compound, symmetry, functional, relative coherence contribution to the lattice thermal conductivity at room temperature (dispersion-corrected r2SCAN) [%], "ratio of κ_L in the most conductive direction to that in the least conductive at room temperature (Boltzmann transport, r²SCAN)", "lowest directional κ_L at room temperature (r2SCAN, phonon BTE) [W m-1 K-1]", mean fractional phonon linewidth ⟨Γ/ω⟩ at room temperature from vdW-corrected r²SCAN [%], average lattice thermal conductivity at room temperature from the Boltzmann transport equation with r2SCAN [W m-1 K-1]
Cu₂In₂STe₃, C2, Boltzmann equation in r2SCAN+rVV10, 1.27, 1.08, 5.40, 1.6, 5.61